Computed values

Within r2SCAN with HSE06 band edges, a Sc_Be center in orthorhombic Be2PN3 [Cmc21] (remark: further charges may be stable) is found to have a zero-phonon line energy E_ZPL for capture of a hole by the defect with charge -1 of 5.09 eV, a relaxation energy for hole capture in charge state -1 of 1.75 eV, an average phonon energy for hole capture in charge state -1 of 78 meV, a lower bound on the electron–phonon coupling strength (Huang–Rhys S) for hole capture at defect charge -1 of 22.5, a classical NMP hole-capture barrier (initial charge state -1) of 1.60 eV and a free-to-bound emission peak (radiative hole capture, initial q = -1) of 3.34 eV.
Within r2SCAN, the (001) face of tetragonal Sn2ZnY [P4/nmm] (Y-terminated, with Sn beneath) is found to have an E_vac − E_F of 3.02 eV.